Simulation summary

Crystal	Symmetry	System	Theory	Result
tetragonal Fe4CoAl	P4/mmm	-	DFT (r2SCAN)	maximum magnetic moment on an individual atom 2.91 μ_B; magnetization 1.97 T; magnitude of the spin polarisation of the Fermi-level density of states 47 %; energy of the lowest non-ferromagnetic order relative to the ferromagnetic state 5 meV per magnetic atom
monoclinic Ca2PtIrO6	P21/c	-	DFT (r2SCAN)	mass per unit volume 8.13 g/cm^3; formation energy with respect to competing phases 51 meV per atom; atomization energy per atom 5.20 eV atom⁻¹
trigonal InSiSe3	P-31m	v_Se[0] defect, selenium chemical potential at its upper limit	HSE06+D3	formation energy 2.60 eV
YScZn	Pnma	(010) surface	RPBE	RPBE-calculated nitrogen adsorption energy ΔE_N* -2.77 eV
orthorhombic BaCuSn2 (110)	Cmcm	-	DFT (r2SCAN)	H adsorption energy (r2SCAN) -0.13 eV; S adsorption energy (r2SCAN) -1.79 eV; E_ads(H) − E_ads(S) (r2SCAN) 1.67 eV
cubic RuIr7 (111)	Fm-3m	-	DFT (r2SCAN)	surface energy σ 2.59 J/m2
tetragonal thorium nitride bromide	P4/nmm	-	r2SCAN+rVV10	mass per unit volume 8.52 g/cm^3; formation energy with respect to competing phases -339 meV per atom; atomization energy per atom 6.48 eV atom⁻¹
monoclinic Ag16Sn7OsSe16S8	Pm	-	r2SCAN+rVV10	V/N 25.7 Å³ per atom
scheelite-type sodium pertechnetate	-	-	DFT (r2SCAN)	mass per unit volume 3.76 g/cm^3; formation energy with respect to competing phases -142 meV per atom; atomization energy per atom 4.88 eV atom⁻¹
monoclinic Ba3CaPb2O8	Pm	-	DFT (r2SCAN)	mass per unit volume 6.92 g/cm^3; formation energy with respect to competing phases 72 meV per atom; atomization energy per atom 4.77 eV atom⁻¹
monoclinic Cu2HgGeTeSe3	Cm	-	hybrid DFT (HSE06)	calculated minimum direct energy gap 0.45 eV; calculated fundamental gap including spin–orbit effects 0.33 eV
rhombohedral HgHfF6	R-3	-	DFT (r2SCAN)	V/N 16.3 Å³ per atom